First-principles data

## Pt2Cu3 (R-3m, no. 166)
SevenNet-l3i5 (machine-learned potential) results
elastic modulus C44: 50.50 GPa
Hill-averaged Poisson ratio: 0.353
polycrystalline P-wave velocity: 4.361 km/s
isotropic aggregate V_S: 2.077 km/s
elastic Debye temperature θ_D: 291.2 K

## BaCo2Sb2 (I4/mmm, no. 139)
PET-OMat-S (machine-learned potential) results
elastic modulus C44: 30.67 GPa
Hill-averaged Poisson ratio: 0.291
polycrystalline P-wave velocity: 3.333 km/s
isotropic aggregate V_S: 1.809 km/s
elastic Debye temperature θ_D: 209.8 K

## Sc4Ir3 (R-3m, no. 166)
SevenNet-l3i5 (machine-learned potential) results
elastic modulus C44: 38.29 GPa
Hill-averaged Poisson ratio: 0.379
polycrystalline P-wave velocity: 4.075 km/s
isotropic aggregate V_S: 1.797 km/s
elastic Debye temperature θ_D: 225.0 K

## Li2Ca2SbBi (P-6m2, no. 187)
DFT (PBEsol) results
elastic modulus C44: 32.19 GPa
Hill-averaged Poisson ratio: 0.183
polycrystalline P-wave velocity: 3.986 km/s
isotropic aggregate V_S: 2.483 km/s
elastic Debye temperature θ_D: 280.3 K
hole effective mass (harmonic mean over directions): 0.136 m0

## Ti3NbAl2N2 (P3m1, no. 156)
PET-MAD-S 1.6 (machine-learned potential) results
elastic modulus C44: 138.6 GPa
Hill-averaged Poisson ratio: 0.192
polycrystalline P-wave velocity: 7.799 km/s
isotropic aggregate V_S: 4.817 km/s
elastic Debye temperature θ_D: 666.3 K

## Al5P4Sb (I-4, no. 82)
GFN1-xTB (tight binding) results
elastic modulus C44: 44.43 GPa
Hill-averaged Poisson ratio: 0.287
calculated Vickers hardness (empirical relation): 5.122 GPa
polycrystalline P-wave velocity: 6.268 km/s
isotropic aggregate V_S: 3.425 km/s
elastic Debye temperature θ_D: 406.7 K

## YCuZn5 (P4/mmm, no. 123)
PET-OMat-S (machine-learned potential) results
elastic modulus C44: 43.77 GPa
Hill-averaged Poisson ratio: 0.300
polycrystalline P-wave velocity: 4.188 km/s
isotropic aggregate V_S: 2.239 km/s
elastic Debye temperature θ_D: 285.3 K

## Sn3NO4F3 (R3, no. 146)
SevenNet-l3i5 (machine-learned potential) results
elastic modulus C44: 3.94 GPa
Hill-averaged Poisson ratio: 0.364
polycrystalline P-wave velocity: 1.874 km/s
isotropic aggregate V_S: 0.866 km/s
elastic Debye temperature θ_D: 109.6 K

## Ta2RhSi2 (P4/mbm, no. 127)
PET-OMat-S (machine-learned potential) results
remark: doubtful: it relaxed to a cell whose proportions differ from the given one's by over 8%
elastic modulus C44: 117.5 GPa
Hill-averaged Poisson ratio: 0.280
polycrystalline P-wave velocity: 5.364 km/s
isotropic aggregate V_S: 2.964 km/s
elastic Debye temperature θ_D: 397.1 K

## Pb4CdS5 (I4/m)
PET-OMat-S (machine-learned potential) results
elastic modulus C44: 15.81 GPa
Hill-averaged Poisson ratio: 0.311
polycrystalline P-wave velocity: 3.462 km/s
isotropic aggregate V_S: 1.814 km/s
elastic Debye temperature θ_D: 204.0 K

## Al4NP2As (R3m)
GFN1-xTB (tight binding) results
elastic modulus C44: 26.97 GPa
Hill-averaged Poisson ratio: 0.320
calculated Vickers hardness (empirical relation): 4.489 GPa
polycrystalline P-wave velocity: 6.350 km/s
isotropic aggregate V_S: 3.268 km/s
elastic Debye temperature θ_D: 406.2 K

## Rb2AuBr (Fm-3m, no. 225)
DFT (PBEsol) results
elastic modulus C44: 8.62 GPa
Hill-averaged Poisson ratio: 0.247
polycrystalline P-wave velocity: 2.297 km/s
isotropic aggregate V_S: 1.332 km/s
elastic Debye temperature θ_D: 136.2 K

## MgSnBi2 (I-42d, no. 122)
PET-OMat-S (machine-learned potential) results
elastic modulus C44: 14.10 GPa
Hill-averaged Poisson ratio: 0.358
polycrystalline P-wave velocity: 2.668 km/s
isotropic aggregate V_S: 1.254 km/s
elastic Debye temperature θ_D: 123.6 K

## TiSi3C4 (P-4m2, no. 115)
PET-OMat-S (machine-learned potential) results
elastic modulus C44: 54.64 GPa
Hill-averaged Poisson ratio: 0.305
polycrystalline P-wave velocity: 9.505 km/s
isotropic aggregate V_S: 5.037 km/s
elastic Debye temperature θ_D: 749.3 K

## ScZrV2P2 (I4mm)
PET-OMAD-S (machine-learned potential) results
elastic modulus C44: 95.85 GPa
Hill-averaged Poisson ratio: 0.293
polycrystalline P-wave velocity: 6.743 km/s
isotropic aggregate V_S: 3.649 km/s
elastic Debye temperature θ_D: 492.4 K

## TiVCo2As2 (P-4m2)
PET-OMat-S (machine-learned potential) results
elastic modulus C44: 82.34 GPa
Hill-averaged Poisson ratio: 0.271
polycrystalline P-wave velocity: 5.962 km/s
isotropic aggregate V_S: 3.340 km/s
elastic Debye temperature θ_D: 454.8 K

## MgB (R-3m, no. 166)
PET-OMAD-S (machine-learned potential) results
elastic modulus C44: 41.89 GPa
Hill-averaged Poisson ratio: 0.184

## CuAlTe2 (I-42d, no. 122)
DFT (r2SCAN) results
elastic modulus C44: 36.94 GPa
maximum zone-centre vibrational frequency of the computational cell: 320.4 cm-1
Hill-averaged Poisson ratio: 0.300
polycrystalline P-wave velocity: 4.272 km/s
isotropic aggregate V_S: 2.283 km/s
elastic Debye temperature θ_D: 251.8 K
measured: Debye temperature = 303 K (chalcopyrite)

## LaCo2SnSi (I4mm, no. 107)
PET-OMat-S (machine-learned potential) results
elastic modulus C44: 70.04 GPa
Hill-averaged Poisson ratio: 0.283
polycrystalline P-wave velocity: 4.695 km/s
isotropic aggregate V_S: 2.582 km/s
elastic Debye temperature θ_D: 324.4 K

## HfScZnGa (F-43m)
PET-OMAD-S (machine-learned potential) results
elastic modulus C44: 76.37 GPa
Hill-averaged Poisson ratio: 0.315

## PtNiAgAl3 (P4mm, no. 99)
MACE-MPA-0 (machine-learned potential) results
remark: doubtful: it relaxed to a cell whose proportions differ from the given one's by over 8%
elastic modulus C44: 34.37 GPa
Hill-averaged Poisson ratio: 0.362
polycrystalline P-wave velocity: 4.526 km/s
isotropic aggregate V_S: 2.106 km/s
elastic Debye temperature θ_D: 290.5 K

## CdIn2PbO6 (R-3, no. 148)
DFT (PBEsol) results
elastic modulus C44: 37.47 GPa
Hill-averaged Poisson ratio: 0.321
polycrystalline P-wave velocity: 4.888 km/s
isotropic aggregate V_S: 2.512 km/s
elastic Debye temperature θ_D: 345.4 K

## Ba2AlO3Br (P4/nmm)
MACE-MPA-0+D3(BJ) (machine-learned potential) results
elastic modulus C44: 26.29 GPa
Hill-averaged Poisson ratio: 0.234
polycrystalline P-wave velocity: 4.032 km/s
isotropic aggregate V_S: 2.377 km/s
elastic Debye temperature θ_D: 297.0 K

## BaLaZn2Sb2 (P-3m1, no. 164)
PET-MAD-S 1.6 (machine-learned potential) results
elastic modulus C44: 32.92 GPa
Hill-averaged Poisson ratio: 0.254
polycrystalline P-wave velocity: 3.701 km/s
isotropic aggregate V_S: 2.125 km/s
elastic Debye temperature θ_D: 229.3 K